DFT results

| compound | case | functional | smallest bonded Ti–F distance [Å] | Ti-F bond length (max) [Å] | adsorbate–surface Ti–Mo bond length [Å] | height along the surface normal, measured from the adsorbate-free slab's topmost heavy atom [Å] |
|---|---|---|---|---|---|---|
| uncovered (110) face of molybdenum | Ti atom (bonded to 4 F, and to Mo of the surface) of intact adsorbed TiF4, surface concentration Γ = 0.89 nm⁻² | r2SCAN+rVV10 | 1.77 | 1.95 | 2.65 | 2.3 |